DFT results

Q: What does DFT (r2SCAN) give for ZnPtNi in C2/m, monoclinic?
A: The μ_0M_s is 0.19 T and the electron spin polarisation at ε_F is -44 %.

Task: estimate the DFT (r2SCAN) result for Cr₄MnZnSe₈ in F4̄3m, cubic.
Answer: μ_0M_s 0.67 T

Q: What does DFT (r2SCAN) give for Ba5Au2 in C2/c?
A: The μ_0M_s is 0.019 T and the electron spin polarisation at ε_F is 5 %.

Task: estimate the DFT (r2SCAN) result for InCoY₂ in P4/mmm, tetragonal.
Answer: μ_0M_s 0.13 T and electron spin polarisation at ε_F -3 %

Task: estimate the DFT (r2SCAN) result for Ac₃PN₅ in I4/mcm, tetragonal.
Answer: μ_0M_s 0.081 T and electron spin polarisation at ε_F -87 %

Task: estimate the r2SCAN+U result for Cr₂CeTlO₈ in C2/m, monoclinic.
Answer: μ_0M_s 0.053 T

Task: estimate the DFT (r2SCAN) result for PuLa₃O₄Cl₄ in Pmm2, orthorhombic.
Answer: μ_0M_s 0.25 T

Q: What does DFT (r2SCAN) give for IrNi₈Y₃ in R3̄m, rhombohedral?
A: The μ_0M_s is 0.15 T and the electron spin polarisation at ε_F is -29 %.

Task: estimate the DFT (r2SCAN) result for Ti3AuO in Pm-3m.
Answer: μ_0M_s 0.32 T and electron spin polarisation at ε_F 56 %

Q: What does DFT (r2SCAN) give for Ni₁₄CoTa in Amm2, orthorhombic?
A: The μ_0M_s is 0.63 T and the electron spin polarisation at ε_F is -71 %.

Task: estimate the r2SCAN+U result for UInCl₄ in C2/c, monoclinic.
Answer: μ_0M_s 0.18 T

Task: estimate the DFT (r2SCAN) result for Pd3Cu in P63/mmc.
Answer: μ_0M_s 0.082 T and electron spin polarisation at ε_F -2 %